1. Pt5In3 in Cmmm, no. 65: r²SCAN shear modulus μ 49 GPa, tensile modulus 135 GPa
2. Co21Cu6Al23Si4 in P-43m: r²SCAN volume 11.6 Å³/atom
3. Li3Mg5Ti14Si2O32 in P1, no. 1: r²SCAN+U largest site-resolved magnetic moment 0.70 μ_B, μ0M 0.00 T, ferromagnetic stabilization energy relative to the lowest competing magnetic order -6 meV per magnetic atom
4. Ni2Rh2As5(0001) slab in P-6m2, no. 187: RPBE RPBE adsorption energy of H -0.10 eV